Simulation summary

crystal & symmetry & measured & theory & shear modulus G [GPa] & Young's modulus [GPa] \\
\hline
BaIr4Al4 & #129 & - & r2SCAN+rVV10 & 55 & 133 \\
AlTaWO6 & #65 & - & r2SCAN+rVV10 & 124 & 321 \\
vanadium dioxyfluoride & #14 & - & r2SCAN+U+rVV10 & 52 & 114 \\
elemental silver & #166 & Ag (Fm-3m): Young's modulus = 75 GPa (annealed); Ag (fcc, Fm-3m): shear modulus = 30.3 GPa & r2SCAN+rVV10 & 33 & 90 \\
BaZn3Al2 & #5 & - & DFT-r2SCAN & 33 & 83 \\
CoRuAl2 & #225 & - & DFT-r2SCAN & 128 & 311 \\
Al2TaV3O13 & #12 & - & DFT-r2SCAN & 65 & 166 \\
Co2Ta5O14 & #136 & - & DFT-r2SCAN & 86 & 226 \\
Ac2Sn2O7 & #227 & - & DFT-r2SCAN & 77 & 199 \\
spinel Li2MgTi3O8 & - & - & DFT-PBEsol & 71 & 177 \\
YGaSe2 & #166 & - & r2SCAN+rVV10 & 28 & 70 \\
SrCu3Al2 & #65 & - & DFT-r2SCAN & 44 & 112 \\
SrScHf2N4 & #74 & - & DFT-r2SCAN & 147 & 356 \\
Hg3Hf6N4 & #166 & - & DFT-r2SCAN & 74 & 195 \\
La4Ni2ThTe8 & #82 & - & r2SCAN+rVV10 & 30 & 77 \\
Ra5Hg3Sb & #65 & - & r2SCAN+rVV10 & 13 & 32 \\